First-principles data

RPA@r2SCAN run on AgAu (space group Pmma) finished: mixing energy relative to Au and Ag in the P63/mmc structure = -50.80 meV atom⁻¹